DFT results

r2SCAN+rVV10 run on Ti2InN(0001) [P63/mmc]/germanium(111) [Fd-3m] (remark: this method failed a lab check: work of separation) finished: work of separation = 3.27 J/m²
r2SCAN+rVV10 with HSE06 band edges run on silver metasilicate (011) [P212121] on a cobalt(II) fluoride (100) [P42/mnm] substrate, fit 2 finished: valence offset (film less substrate) = 0.972 eV, conduction offset (film less substrate) = -1.98 eV
r2SCAN+rVV10 run on scandium digermanide (010) [Cmcm]/Zr2InN(0001) [P63/mmc] finished: work of separation = 4.42 J/m², shortest distance across = 2.67 Å, contact potential = 0.532 eV
r2SCAN with HSE06 band edges run on AlGaSb2(001) covered by osmium (remark: this method failed a lab check: a barrier's change between two contacts on one III–V crystal; this method failed a lab check: a barrier's change between two nitrides or other such compounds on Si or Ge) finished: electron barrier = 0.485 eV, hole barrier = 0.363 eV
r2SCAN+rVV10 with HSE06 band edges run on ML tin monosulfide/nickel disilicide (111) (remark: this method failed a lab check: a barrier's change between two contacts, against spectra) finished: electron barrier = 0.877 eV, hole barrier = 1.26 eV
r2SCAN+rVV10 run on Fm-3m CoSi2(110) on R-3c Ba3W2O9(01-12) finished: shortest distance across = 1.74 Å, interface dipole = 2.11 eV
r2SCAN+rVV10 run on tin selenide (100) [Pnma]/tin dioxide (101) [P42/mnm], fit 3 finished: work of separation = 0.923 J/m², shortest distance across = 2.15 Å, interface dipole = -1.35 eV
r2SCAN+rVV10 run on potassium bismuth sulfide (10-14) [R-3m]/cadmium selenide (110) [F-43m] finished: work of separation = 0.448 J/m², shortest distance across = 2.58 Å, interface dipole = -1.13 eV
r2SCAN+rVV10 run on carbon(110) [Fd-3m]/zirconia(110) [Fm-3m], fit 4 finished: shortest distance across = 1.38 Å
r2SCAN+rVV10 run on BiTi8O7(010) [Cmmm]/molybdenum(100) [Im-3m], fit 2 finished: work of separation = 3.91 J/m², shortest distance across = 2.16 Å, contact potential = -0.742 eV
r2SCAN+rVV10 with HSE06 band edges run on barium trisulfide (101) [P-421m] on a zirconium molybdate (20-1) [C2/c] substrate finished: valence offset (film less substrate) = 3.54 eV, conduction offset (film less substrate) = 1.66 eV
r2SCAN+rVV10 with HSE06 band edges run on aluminum(100) [Fm-3m]/AlInP2(001) [P-4m2] [zincblende (100)] contact, fit 4 (remark: this method failed a lab check: a barrier's change between two metals on one substrate) finished: electron barrier = 1.08 eV, hole barrier = 1.10 eV
r2SCAN+rVV10 with HSE06 band edges run on palladium(111)/tungsten trioxide (010) finished: electron barrier = 0.130 eV
r2SCAN+rVV10 run on R-3m NaErS2(10-14) on Fd-3m Si(100) finished: shortest distance across = 2.28 Å, interface dipole = -1.77 eV
r2SCAN+rVV10 with HSE06 band edges run on Mg3Nb6O11(01-12) [P-3m1] on an indium phosphide (110) [F-43m] substrate finished: valence offset (film less substrate) = 0.775 eV, conduction offset (film less substrate) = 0.574 eV
r2SCAN+rVV10 run on manganese telluride (0001) [P63/mmc]/phosphorus(010) [Cmce] finished: work of separation = 0.220 J/m², shortest distance across = 3.57 Å, interface dipole = 0.0739 eV
HSE06 with r2SCAN's spin-orbit shift run on monolayer lead iodide stacked on monolayer MoSTe finished: calculated lower sheet's gap = 1.49 eV, calculated upper sheet's gap = 2.54 eV
r2SCAN+rVV10 with HSE06 band edges run on Ba2Nb5O9(001) [P4/mmm]/HfPdSn(100) [F-43m] contact (remark: this method failed a lab check: a barrier's change between two metals on one substrate) finished: electron barrier = 0.208 eV, hole barrier = 0.373 eV
r2SCAN+rVV10 run on platinum(111) [Fm-3m]/InGaAs2(100) [P-4m2] [zincblende (110)] finished: shortest distance across = 2.34 Å, interface dipole = 1.48 eV
r2SCAN+rVV10 run on BaPd(010) [Cmcm]/cadmium diarsenide (110) [I4122] (remark: this method failed a lab check: work of separation) finished: work of separation = 1.44 J/m²
r2SCAN+rVV10 with HSE06 band edges run on cadmium chloride (0001) [R-3m] on a strontium orthovanadate (0001) [R-3m] substrate finished: valence offset (film less substrate) = -3.33 eV, conduction offset (film less substrate) = -3.70 eV
DFT-r2SCAN run on tetragonal Zr3Ba8Sb4O24 (I4/mmm, no. 139) finished: strain at the best match to Ge(001) that keeps its symmetry = 3.1 %, strain at the best simple match to Ge(001) that keeps its symmetry = 3.1 %, strain at the best simple match to Ge(001) = 3.1 %
DFT-r2SCAN run on hafnium oxide/BiW interface (remark: a learned potential made the glass) finished: work function of the parted electrode = 4.04 eV, unrelaxed work of separation = 0.211 J/m²
r2SCAN+rVV10 run on cobalt monosilicide (111) [P213]/manganese phosphorus trisulfide (001) [C2/m] finished: shortest distance across = 2.17 Å
r2SCAN+rVV10 run on zinc fluoride (100) [P42/mnm]/tin dioxide (110) [P42/mnm], fit 4 finished: work of separation = 1.54 J/m², shortest distance across = 1.90 Å, interface dipole = 0.0721 eV
r2SCAN+rVV10 run on nickel germanide (001) [Pnma]/potassium tetrafluoroaluminate (001) [P4/mbm] finished: shortest distance across = 3.11 Å, interface dipole = 0.774 eV
r2SCAN+rVV10 run on silicon(110) [Fd-3m]/scandium oxide (110) [Ia-3] finished: work of separation = 1.19 J/m², shortest distance across = 1.70 Å, interface dipole = 2.73 eV
r2SCAN+rVV10 run on Fe3Al2Si4(010) [Cmcm]/copper(100) [Fm-3m], fit 2 finished: work of separation = 3.16 J/m², shortest distance across = 2.30 Å, contact potential = -0.672 eV
r2SCAN+rVV10 run on P63/mmc Mg(0001) on P42/mnm RuO2(110), fit 2 finished: work of separation = 3.17 J/m², shortest distance across = 1.88 Å, contact potential = -1.61 eV
r2SCAN+rVV10 run on rhenium(0001) [P63/mmc]/scandium aluminate (100) [Pnma] (remark: this method failed a lab check: work of separation) finished: work of separation = 1.62 J/m²
r2SCAN+rVV10 with HSE06 band edges run on HgCdTe2(100) [P-4m2] [zincblende (110)] on a silicon(110) [Fd-3m] substrate finished: valence offset (film less substrate) = -0.154 eV, conduction offset (film less substrate) = -0.838 eV
r2SCAN+rVV10 with HSE06 band edges run on Fm-3m PbSe(100) on Fm-3m NaBr(100) finished: valence offset (film less substrate) = 2.94 eV, conduction offset (film less substrate) = -2.09 eV